[TM] In2S2Se(0 0 1) slab (C2/c, No. 15), 14.9 Å thick film: calculated lowest direct band-gap energy E_dir = 1.078 eV
[r²SCAN+rVV10] KHBr2 (P63/mmc), (11-20) surface, 5.1 Å film: EA = 1.52 eV